First-principles data

Compound  System  Method  Shortest bond from adsorbate Si to surface Co [Å]  Shortest bond from adsorbate Si to surface Si [Å]  Shortest bond from adsorbate H to surface Co [Å]  Longest Si-H bond length within the adsorbate [Å]
SiH₃ adsorbate on Co/Si-terminated CoSi(100) with a preadsorbed iPr-amd density of 1.3 nm⁻²  1.56 nm² cell, iPr-amd: N,N'-diisopropylacetamidinate  rev-vdW-DF2  2.28  2.76  1.58  1.75